DFT results

PBEsol run on MgZr2Rh3 (P4/mmm), on the lattice of MgTi2Rh3 finished: electronic density of states near the Fermi level (within about 0.2 eV) = 0.608 states/eV per atom, orientationally averaged unscreened plasma frequency = 4.438 eV, intraband plasma frequency ωp (E ∥ ab) = 4.403 eV, ħω_p,c = 4.508 eV, direction-averaged ρλ = 11.63 10⁻¹⁶ Ω m², basal-plane ρλ = 11.74 10⁻¹⁶ Ω m²
r²SCAN+SOC run on MgAg2Al2 (C2/m), +3.6% biaxial strain in the (001) plane finished: electronic density of states near the Fermi level (within about 0.2 eV) = 0.225 states/eV per atom, average of the two in-plane principal stresses (tension taken as positive) = 3.982 GPa
LDA run on LaGe (Pnma), on the lattice of LaSi finished: electronic density of states near the Fermi level (within about 0.2 eV) = 0.827 states/eV per atom
r²SCAN run on Ga3AlSbN3 (Pm) finished: electronic density of states near the Fermi level (within about 0.2 eV) = 0.165 states/eV per atom
HISS+SOC run on CaAgCu4 (F-43m) finished: electronic density of states near the Fermi level (within about 0.2 eV) = 0.349 states/eV per atom
HSE06 run on CuSc2O (R3m) finished: electronic density of states near the Fermi level (within about 0.2 eV) = 0.509 states/eV per atom, average Fermi velocity = 2.927 10⁵ m/s
LDA run on SrTaN2 (R-3m) finished: electronic density of states near the Fermi level (within about 0.2 eV) = 0.345 states/eV per atom, average Fermi velocity = 5.760 10⁵ m/s, orientationally averaged unscreened plasma frequency = 5.252 eV, intraband plasma frequency ωp (E ∥ ab) = 5.581 eV, ħω_p,c = 4.521 eV, direction-averaged ρλ = 11.70 10⁻¹⁶ Ω m²
PBEsol run on Zr2NbAg (P4/mmm) finished: electronic density of states near the Fermi level (within about 0.2 eV) = 1.011 states/eV per atom, average Fermi velocity = 3.387 10⁵ m/s, Hill-averaged shear modulus GH = 35.49 GPa, Hill-averaged Young's modulus = 96.93 GPa, second-order elastic constant C11 = 154.5 GPa, second-order elastic constant C12 = 126.0 GPa